Calculated properties

Calculations on the bcc Mo Σ9 (221)[1-10] symmetrical tilt grain boundary containing Sc (areal solute density 1.12 atoms/nm²) with GGA-PBEsol (remark: the same calculation in r2SCAN missed its lab check) yield a segregation energy from its most stable site in bulk Mo (negative if bound) (most stable site) of -1.18 eV.